DFT results

MACE-MPA-0 (machine-learned potential) run on zincblende MgSe in F-43m, #216 finished: energy difference ΔE with respect to the wurtzite phase = 1.82 meV/atom
HSE06 run on rock-salt LaN in Fm-3m (remark: doubtful: it includes the strain energy of another functional's geometry) finished: energy difference ΔE with respect to the wurtzite phase = 5.36 meV/atom